First-principles data

Crystal; Space group; Case; Method; Remark; Result
HfNiAl; P-62m; -2.4% uniaxial strain along [1-100]; PBEsol; doubtful; E(ε) − E(0) 2.088 meV per atom
orthorhombic TaY3O7; Cmcm, orthorhombic; +2.25% shear strain between [001] and [100]; PET-OMAD-S (machine-learned potential); -; "E(ε) − E(0) 1.934 meV per atom; shearing stress 2.125 GPa"
Ba2AuN; Cmcm; +2% biaxial strain in the (001) plane, other dimensions held; r2SCAN; -; "E(ε) − E(0) 5.830 meV per atom; half-trace of the in-plane stress tensor (compression negative) 1.817 GPa"
orthorhombic H4Hg2N2BrCl; Pmm2, orthorhombic; -1.2% biaxial strain in the (001) plane; PBEsol; -; "E(ε) − E(0) 0.804 meV per atom; half-trace of the in-plane stress tensor (compression negative) -0.603 GPa"
hexagonal SnTi2; P63/mmc, hexagonal; +3% uniaxial strain along [11-20]; HISS; -; "E(ε) − E(0) 10.12 meV per atom; tension-positive uniaxial stress 5.978 GPa"
orthorhombic Al2Ru; Fddd, orthorhombic; +2.4% uniaxial strain along [010]; r2SCAN; -; "E(ε) − E(0) 7.336 meV per atom; tension-positive uniaxial stress 6.906 GPa"
monoclinic VZr5C6; C2/m, monoclinic; -2.25% biaxial strain in the (001) plane; PET-OMat-S (machine-learned potential); -; "E(ε) − E(0) 18.76 meV per atom; half-trace of the in-plane stress tensor (compression negative) -11.26 GPa"
rhombohedral Al2In3P2Sb3; R3m, rhombohedral; +2.4% uniaxial strain along [1-100]; SOGGA; -; "E(ε) − E(0) 3.183 meV per atom; tension-positive uniaxial stress 1.641 GPa"
rhombohedral InCuSi2O6; R3, rhombohedral; +1% biaxial strain in the (0001) plane; r2SCAN; -; "E(ε) − E(0) 2.694 meV per atom; half-trace of the in-plane stress tensor (compression negative) 4.699 GPa"
orthorhombic Ag4TiMg; Cmmm, orthorhombic; +0.75% uniaxial strain along [100]; EAM (force field); -; "E(ε) − E(0) 0.201 meV per atom; tension-positive uniaxial stress 0.482 GPa"
monoclinic PdPt2IrSi4; Pm, monoclinic; -2.4% uniaxial strain along [001]; PET-OMAD-S (machine-learned potential); -; "E(ε) − E(0) 4.862 meV per atom; tension-positive uniaxial stress -4.338 GPa"
monoclinic BiBr3; P21/c, monoclinic; -1% uniaxial strain along [010]; vdW-DF2; -; "E(ε) − E(0) 0.216 meV per atom; tension-positive uniaxial stress -0.192 GPa"
tetragonal SnKCs2OF5; I4mm, tetragonal; -2.4% uniaxial strain along [110], other dimensions held; PBEsol; -; "E(ε) − E(0) 2.872 meV per atom; tension-positive uniaxial stress -1.955 GPa"
α-MoTe2; -; +6.75% shear strain between [1-100] and [0001]; r2SCAN+rVV10; -; "E(ε) − E(0) 5.642 meV per atom; shearing stress 0.773 GPa"
monoclinic Sn2CdZnCu4S8; C2, monoclinic; +2% biaxial strain in the (001) plane; PET-OMat-S (machine-learned potential); -; "E(ε) − E(0) 5.797 meV per atom; half-trace of the in-plane stress tensor (compression negative) 2.208 GPa"
tetragonal Co2RhMgC; P4/mmm, tetragonal; +2.25% biaxial strain in the (001) plane; r2SCAN; doubtful; "E(ε) − E(0) 12.90 meV per atom; half-trace of the in-plane stress tensor (compression negative) 7.825 GPa"
monoclinic SnTiCa2PN3; Pm, monoclinic; +1.2% biaxial strain in the (001) plane; PBEsol; -; "E(ε) − E(0) 2.371 meV per atom; half-trace of the in-plane stress tensor (compression negative) 2.280 GPa"
MnAu2Ag6; P-1; +2% uniaxial strain along [100]; SevenNet-l3i5 (machine-learned potential); -; "E(ε) − E(0) 0.699 meV per atom; tension-positive uniaxial stress 0.651 GPa"
SrMg2Hg6; Immm; +2.4% biaxial strain in the (001) plane; PBEsol; doubtful; E(ε) − E(0) 3.840 meV per atom
tetragonal Ni4Pt3Mn; P4/mmm, tetragonal; +0.5% biaxial strain in the (001) plane; PET-OMat-S (machine-learned potential); not the ground state; "E(ε) − E(0) 0.425 meV per atom; half-trace of the in-plane stress tensor (compression negative) 1.067 GPa"
rhombohedral Sn3TiS7Se; R3m, rhombohedral; +2% uniaxial strain along [0001]; PET-MAD-S 1.6 (machine-learned potential); -; "E(ε) − E(0) 2.432 meV per atom; tension-positive uniaxial stress 1.692 GPa"
hexagonal GaAgTi; P63/mmc, hexagonal; +1.5% biaxial strain in the (0001) plane, other dimensions held; r2SCAN; doubtful; E(ε) − E(0) 6.843 meV per atom
trigonal Ni9Pt2Co; P-3m1, trigonal; +1% biaxial strain in the (0001) plane, other dimensions held; PET-OMat-S (machine-learned potential); -; "E(ε) − E(0) 3.393 meV per atom; half-trace of the in-plane stress tensor (compression negative) 4.542 GPa"
monoclinic GaZn2AlNi3; C2/m, monoclinic; -0.8% biaxial strain in the (010) plane; PET-OMAD-S (machine-learned potential); -; "E(ε) − E(0) 1.412 meV per atom; half-trace of the in-plane stress tensor (compression negative) -2.233 GPa"